Calculated properties

At the HSE06 hybrid DFT level, MgCd2SeSTe (space group Cm) (remark: doubtful: it includes the strain energy of another functional's geometry) shows an energy relative to the composition-weighted average of MgCd<sub>2</sub>S<sub>2</sub>Te and MgCd<sub>2</sub>Se<sub>2</sub>Te in their Imm2 forms of 1.324 meV per atom.